RuNi2Al [Fm-3m], on the lattice of MnNi2Al
functional: WC
total magnetic moment per atom: 0.20 μB/atom